crystal, case, method, remark, result
Zr substituting for Hf at the 180° domain wall on (010) in ferroelectric orthorhombic (Pca2_1) Hf0.5Zr0.5O2, "with the tetragonal pattern kept and the polar layers in register, cations ordered in planes that alternate along c, at +1% biaxial strain across the polar axis, charge 0, defect at (0, 0, 0) of the non-polar parent's cell, one defect per 53 Å² of wall, wall moving with oxygen staying in its cation tetrahedron", LDA on r2SCAN+rVV10 geometries, not checked against measurements, barrier for the wall to step through the defect (easier direction) 0.102 eV; barrier for the wall to step through the defect (harder direction) 0.129 eV; highest overall climb for the wall to pass the defect (easier direction) 0.156 eV; highest overall climb for the wall to pass the defect (harder direction) 0.162 eV; barrier for the same area of wall without the defect 0.138 eV
Sc in place of Al paired with a vacancy of N at the 180° domain wall on (11-20) in wurtzite AlN, "the armchair inversion boundary, charge +1, defect at (0.333, 0.667, 0) and (0.333, 0.667, -0.5) of the non-polar parent's cell, one defect per 107 Å² of wall, wall moving held flat", r2SCAN+rVV10, "not checked against measurements; uncorrected for its images' field, which can attract the wall", barrier for the wall to step through the defect (easier direction) 1.654 eV; barrier for the wall to step through the defect (harder direction) 1.679 eV; highest overall climb for the wall to pass the defect (easier direction) 2.217 eV; highest overall climb for the wall to pass the defect (harder direction) 2.471 eV
O-site vacancy defect within a 180° ferroelectric domain wall lying in the (100) plane of tetragonal PbTiO3, "strained to match SrTiO3 in a and b, defect carrying charge +2 at (0, 0.5, 0.5) in units of the non-polar parent's lattice vectors, sheet density of one defect per 65 Å² of wall, wall translated with a flat profile", r2SCAN on r2SCAN+rVV10 geometries, "not checked against measurements; uncorrected for its images' field, which can attract the wall", barrier for the wall to step through the defect (easier direction) 0.238 eV; barrier for the wall to step through the defect (harder direction) 0.452 eV; highest overall climb for the wall to pass the defect (easier direction) 0.633 eV; highest overall climb for the wall to pass the defect (harder direction) 0.634 eV
V_N at a (10-10) 180° domain wall in wurtzite AlN, "zigzag inversion domain boundary IDB*, -2% biaxial strain in the basal plane, charge state +1, one defect per 92 Å² of wall area, wall kept planar as it moves", r2SCAN+rVV10, "not checked against measurements; uncorrected for its images' field, which can attract the wall", barrier for the wall to step through the defect (easier direction) 3.250 eV; barrier for the wall to step through the defect (harder direction) 3.564 eV; highest overall climb for the wall to pass the defect (easier direction) 4.100 eV; highest overall climb for the wall to pass the defect (harder direction) 4.112 eV
a vacancy of O at the 180° domain wall on (010) in polar orthorhombic (Pca21) HfO2, "with the tetragonal pattern reversed and the polar layers in register, which is locally Pbca, charge +2, defect at (0.25, 0.75, 0.25) of the non-polar parent's cell, 3-fold O site, one defect per 53 Å² of wall, wall moving with oxygen staying in its cation tetrahedron", r2SCAN on r2SCAN+rVV10 geometries, "not checked against measurements; the top may be too high, as the path runs back on itself; uncorrected for its images' field, which can attract the wall", barrier for the wall to step through the defect (easier direction) 0.632 eV; barrier for the wall to step through the defect (harder direction) 0.711 eV; highest overall climb for the wall to pass the defect (easier direction) 2.162 eV; highest overall climb for the wall to pass the defect (harder direction) 2.162 eV